First-principles data

When the metal atom (of those within 4 Å) whose 1s level changes most at interstitial H (charge +1) in amorphous 3:1:1 indium-gallium-zinc oxide is calculated with r²SCAN ΔSCF (remark: not checked against measurements; a learned potential made the glass; some sites include a lasting rearrangement of the glass), the scatter (1σ) of the core-level Zn 2p binding-energy shift (over 6 sites where that is Zn) is 0.09 eV.
We ran LAK ΔSCF on r²SCAN geometries on the nearest metal to an H on metal at an O vacancy holding one H (charge -1; with two electrons trapped on metals) in amorphous 2:3:1 indium-gallium-zinc oxide (remark: not checked against measurements; a learned potential made the glass; some sites may ionize in a larger cell; some sites include a lasting rearrangement of the glass; most sites are probably less stable than at charge +1) and found that its scatter (1σ) of the core-level Zn 2p binding-energy shift (over 4 sites where that is Zn) is 0.38 eV.